crystal & space group & case & functional & remark & result \\
\hline
V$_3$W$_3$Mo$_2$(010) surface & Immm & film thickness 10.9 Å & r²SCAN & - & density of states within about 0.2 eV of the Fermi level 0.711 states/eV per atom \\
BaSrIrGa & R3m & - & HSE06 & doubtful: it includes the strain energy of another functional's geometry & formation energy -0.4 eV/atom \\
In5GaAs6 & P3m1 & P substituting for As (site 6 of 6), 1 in 18 & HSE06 & - & computed widest gap near the Fermi level 0.376 eV; computed gap between filled and empty levels 0.376 eV \\
Ga$_{15}$Al$_9$Se$_{12}$P$_2$S$_{10}$ & Cm & pair in the close arrangement & r2SCAN+D3(BJ) & - & shortest distance between the two P atoms 2.345 Å \\